Simulation summary

- filled skutterudite LaRu4P12: revTPSS stiffness matrix element C33 308 GPa, stiffness matrix element C44 103 GPa, stiffness matrix element C66 103 GPa
- fcc Au: AM05 stiffness matrix element C33 191 GPa, stiffness matrix element C44 37.2 GPa, stiffness matrix element C66 37.2 GPa [measured: C44 42 GPa (fcc)]
- Al1 Fe1 [Pm-3m]: revPBE+D3 stiffness matrix element C33 285 GPa, stiffness matrix element C44 163 GPa, stiffness matrix element C66 163 GPa
- tetragonal BaMoO4: revPBE+D3 stiffness matrix element C33 78.8 GPa, stiffness matrix element C44 27.2 GPa, stiffness matrix element C66 30.7 GPa